Calculated properties

When the cubic NdB6(111)/orthorhombic CsCuO(110) interface is calculated with r2SCAN+rVV10, the shortest film–substrate distance is 3.30 angstrom and the dipole-induced potential shift at the interface is 2.32 eV.
When the cubic TaIr3(110)/cubic Tl2PtCl6(110) interface is calculated with r2SCAN+rVV10, the shortest film–substrate distance is 2.35 angstrom and the dipole-induced potential shift at the interface is -1.36 eV.
When the TiSi2(010) (Cmcm)/cubic Ge(100) interface is calculated with r2SCAN+rVV10, the shortest film–substrate distance is 2.54 angstrom and the dipole-induced potential shift at the interface is -0.73 eV.
We ran r2SCAN+rVV10 on the bcc Cs(110)/tetragonal NbP(101) interface and found that its shortest film–substrate distance is 3.20 angstrom and its Φ(Cs) − Φ(NbP) is -3.33 eV.